r²SCAN+D3(BJ) gives LuAgO2 [P63/mmc] a formation enthalpy of -2.49 eV per atom.
vdW-DF2 gives Hf2ZrGa3Al6 [Fmmm] a mean density of states in a window of roughly ±0.4 eV centred on EF of 0.321 states/eV per atom.